[rMS-RPBEl] CaYB2O6 (R-3), on the lattice of BaYB2O6 (remark: doubtful: the average over energy may be far from the value at the Fermi level itself, and can even change the other way): mean density of states in a window of roughly ±0.2 eV centred on EF = 0.831 states/eV per atom
[DFT (r2SCAN)] Zr2VFe3 (R-3m), at 12 GPa (remark: doubtful): mean density of states in a window of roughly ±0.2 eV centred on EF = 0.727 states/eV per atom, spin polarisation of the electronic states near the Fermi level = 22.54 %, largest atomic spin magnetic moment = 2.092 μB